DFT results

crystal; space group; system; method; calculated gap between filled and empty levels [eV]
ordered Si0.5Sn0.5; Pmm2; neutral Si monovacancy (site 3 of 6), 24-atom cell; N12; 0.000